Computed values

* BCl3 adsorbed on fluorinated bixbyite In2O3(111) with 10.1 F per nm², coverage 0.56 per nm², intact: r2SCAN+rVV10 (remark: not checked against measurements; one of several forms of this termination; a bond of the surface opens) adsorption energy (negative if bound) -1.69 eV
* ZrCl4 adsorbate on NH2/NH-terminated β-Si3N4(10-10) (4.5 NH2 nm⁻², 4.5 NH nm⁻²), coverage 0.76 per nm², intact: r2SCAN+rVV10 (remark: not checked against measurements) adsorption energy (negative if bound) -2.08 eV
* Al(C2H5)2F adsorbed on the Al-terminated NiAl(100) surface: rev-vdW-DF2 (remark: this method missed its lab check; some starts fell apart, so it may be short-lived) adsorption energy E_ads (negative = bound) -2.12 eV, formation energy relative to Al(s), CH4(g), HF(g) and H2(g) -0.61 eV
* Rh(CH2CHCH2)(CO)2 adsorbed on Rh(111) precovered with 2.0 CH2CHCH2 per nm², 1.01 nm² cell: RPBE//rev-vdW-DF2 (remark: the same calculation in rev-vdW-DF2 missed its lab check on clean surfaces) adsorption energy E_ads (negative = bound) -1.22 eV, E_ads − E_ads(clean surface), positive if weaker 0.41 eV
* CO on the (101) surface of α-cristobalite SiO2 carrying 4.9 NH2 groups per nm², coverage 0.61 per nm², intact: rev-vdW-DF2//r2SCAN+rVV10 (remark: not checked against measurements; the surface is metastable, as it has a lower form; at best metastable, as a reacted form is lower in r2SCAN+rVV10) adsorption energy (negative if bound) -0.17 eV
* SiH3N(CH3)2/Si-terminated NbSi2(10-12) with an Cl precoverage of 9.1 nm⁻², 1.53 nm² cell: optB88-vdW//rev-vdW-DF2 (remark: the same calculation in rev-vdW-DF2 missed its lab check on clean surfaces; the surface itself rearranges; an adsorbed state may be short-lived; the layer has a lower arrangement that the search missed; the search may have missed a lower arrangement of the layer; may include a further rebuilding of the surface) adsorption energy E_ads (negative = bound) -0.63 eV
* Ru(acac)2(CO)2 adsorbed on Al/Ru-terminated RuAl(110), acac: acetylacetonate: rev-vdW-DF2 (remark: this method missed its lab check) adsorption energy E_ads (negative = bound) -3.11 eV, formation energy relative to Ru(s), CH4(g), H2O(g) and H2(g) 11.30 eV
* SiH3N(CH3)2 on Co/Si-terminated CoSi(100) with 4.3 preadsorbed PF3 per nm², 1.17 nm² cell: rev-vdW-DF2 (remark: this method missed its lab check on clean surfaces; an adsorbed state may be short-lived) adsorption energy E_ads (negative = bound) -1.21 eV
* HCOOH adsorbed on Ir(111) precovered with 1.9 (Cp) per nm², 1.61 nm² cell: r2SCAN+rVV10//rev-vdW-DF2 (remark: the same calculation in rev-vdW-DF2 missed its lab check on clean surfaces; the layer has a lower arrangement that the search missed) adsorption energy E_ads (negative = bound) -0.82 eV
* Rh(CH2CHCH2)(CO)2 adsorbed on the Si-terminated (011) surface of MnP-type RhSi (axes b < a < c) with 20.2 Rh per nm² adsorbed beforehand, 1.58 nm² cell: optB88-vdW//rev-vdW-DF2 (remark: the same calculation in rev-vdW-DF2 missed its lab check on clean surfaces; an adsorbed state may be short-lived; it may split as it lands) adsorption energy E_ads (negative = bound) -4.47 eV, E_ads − E_ads(clean surface), positive if weaker -1.74 eV
* O2 adsorbed on the MeCp-precovered Ru(0001) surface (1.9 MeCp/nm²), 1.59 nm² cell: r2SCAN+rVV10//rev-vdW-DF2 (remark: the same calculation in rev-vdW-DF2 missed its lab check on clean surfaces; an adsorbed state may be short-lived) adsorption energy E_ads (negative = bound) -2.13 eV
* XeF2 adsorbate on a clean MgO(100) substrate, coverage 0.71 per nm², intact: HSE06-D3//r2SCAN+rVV10 (remark: not checked against measurements; at best metastable, as a reacted form is lower in r2SCAN+rVV10) adsorption energy (negative if bound) -0.59 eV